Simulation summary

1. IrAgTe4 (P2/m), at 1 GPa: HSE softest optical mode frequency at q = 0 (negative if unstable) 57.83 1/cm
2. Ag₂PbSeTe₂ (No. 36): PET-MAD-S 1.6 (machine-learned potential) softest optical mode frequency at q = 0 (negative if unstable) 21.02 1/cm
3. magnesium tantalum nitride Mg₃TaN₃ (No. 63), +2% isotropic strain within the (100) plane: r²SCAN softest optical mode frequency at q = 0 (negative if unstable) 60.55 1/cm
4. barium lanthanum iron oxide BaLaFeO₄ (No. 107): r²SCAN softest optical mode frequency at q = 0 (negative if unstable) 90.71 1/cm
5. AsB₂N (No. 115), external pressure of 2 GPa: GFN1-xTB (tight binding) softest optical mode frequency at q = 0 (negative if unstable) 311.9 1/cm
6. WTiMo2C4 (Pmm2): SevenNet-0 (machine-learned potential) softest optical mode frequency at q = 0 (negative if unstable) 80.14 1/cm
7. ordered Cd₀.₅Hg₀.₂₅Zn₀.₂₅S (No. 160): r²SCAN softest optical mode frequency at q = 0 (negative if unstable) 24.70 1/cm
8. MgCdS2 (P4/mmm): HSEsol softest optical mode frequency at q = 0 (negative if unstable) 82.53 1/cm
9. intermetallic TiRhCu (No. 15): HSE softest optical mode frequency at q = 0 (negative if unstable) 65.47 1/cm
10. Cs3Nb2BiO9 (P-3m1): GGA-PBEsol softest optical mode frequency at q = 0 (negative if unstable) -181.2 1/cm
11. ordered IrPTe₀.₇₅S₀.₂₅ (No. 146), -1.5% isotropic strain within the (0001) plane: HISS softest optical mode frequency at q = 0 (negative if unstable) 120.7 1/cm
12. Si7C (Amm2): HSEsol softest optical mode frequency at q = 0 (negative if unstable) 91.06 1/cm
13. bismuth gallium aluminum arsenide BiGa₂Al₃As₆ (No. 156): PET-OMat-S (machine-learned potential) softest optical mode frequency at q = 0 (negative if unstable) 11.15 1/cm
14. BeCdSeTe₃Zn₂ (No. 6), external pressure of 8 GPa: r²SCAN softest optical mode frequency at q = 0 (negative if unstable) 23.02 1/cm, mean high-frequency relative permittivity 7.301, n∞ (orientational average) 2.702
15. La2Ge2Se (R-3m), on the lattice of La2Ge2Te: HSE softest optical mode frequency at q = 0 (negative if unstable) 71.88 1/cm
16. intermetallic NiCu₈ (No. 139): GFN1-xTB (tight binding) softest optical mode frequency at q = 0 (negative if unstable) 86.11 1/cm
17. ScSb2Se2S2Br (C2/m), +2% uniaxial strain along [010]: SevenNet-0+D3(BJ) (machine-learned potential) softest optical mode frequency at q = 0 (negative if unstable) 37.95 1/cm
18. CSiW₂ (No. 44): GGA-PBEsol softest optical mode frequency at q = 0 (negative if unstable) 155.3 1/cm
19. ordered In₀.₂₅Ga₀.₇₅P (No. 6), external pressure of 6 GPa: r²SCAN softest optical mode frequency at q = 0 (negative if unstable) 52.93 1/cm
20. At₂Cl₂Cs₂Pb (No. 139), external pressure of 1.5 GPa: PET-MAD-S 1.6 (machine-learned potential) softest optical mode frequency at q = 0 (negative if unstable) 20.47 1/cm
21. TiAu2 (I4/mmm): r²SCAN softest optical mode frequency at q = 0 (negative if unstable) 115.9 1/cm
22. tantalum nickel silicide TaNi₂Si₂ (No. 139), external pressure of 10 GPa: HSE softest optical mode frequency at q = 0 (negative if unstable) 152.4 1/cm
23. intermetallic Ru₂AlCu (No. 166), constrained to the Ru₂NiCu lattice: r²SCAN softest optical mode frequency at q = 0 (negative if unstable) 79.91 1/cm
24. intermetallic Ta₂CrMn₂Re (No. 12): r²SCAN (remark: doubtful) softest optical mode frequency at q = 0 (negative if unstable) 113.3 1/cm
25. zinc indium aluminum sulfide ZnInAlS₄ (No. 82): PET-OMAD-S (machine-learned potential) softest optical mode frequency at q = 0 (negative if unstable) 92.80 1/cm, κl,avg (300 K) 8.013 W/(m K), lattice thermal conductivity κ⊥ (normal to c) at room temperature 7.828 W/(m K), c-axis lattice thermal conductivity at room temperature 8.384 W/(m K), directionally averaged lattice thermal conductivity at room temperature without isotope scattering 8.156 W/(m K)
26. lithium silver lead iodide LiAgPb₂I₆ (No. 146): MACE-MPA-0 (machine-learned potential) softest optical mode frequency at q = 0 (negative if unstable) 21.21 1/cm
27. chlorogermane (GeH₃Cl) (No. 36), external pressure of 4.5 GPa: rev-vdW-DF2 softest optical mode frequency at q = 0 (negative if unstable) 64.57 1/cm
28. potassium sodium indium fluoride K₂NaInF₆ (No. 87): GGA-PBEsol softest optical mode frequency at q = 0 (negative if unstable) -35.01 1/cm
29. intermetallic NbVMo₂ (No. 44): GGA-PBEsol softest optical mode frequency at q = 0 (negative if unstable) 194.9 1/cm, electron-phonon coupling constant λ 0.305, average distance an electron travels between collisions at room temperature 11.80 nm
30. intermetallic PdAuSn₄ (No. 123): GGA-PBEsol softest optical mode frequency at q = 0 (negative if unstable) 46.89 1/cm, phonon-limited in-plane resistivity ρab at room temperature 15.83 μΩ-cm, 300 K lattice-scattering resistivity along c 15.16 μΩ-cm, electron-phonon coupling constant λ 0.591, average distance an electron travels between collisions at room temperature 7.505 nm
31. SrAg2SiTe4 (I222): optB88-vdW softest optical mode frequency at q = 0 (negative if unstable) 20.45 1/cm
32. cesium indium tungsten oxide CsInW₂O₈ (No. 164), -3% isotropic strain within the (10-10) plane: GGA-PBEsol softest optical mode frequency at q = 0 (negative if unstable) -44.99 1/cm, mean high-frequency relative permittivity 2.929, n∞ (orientational average) 1.712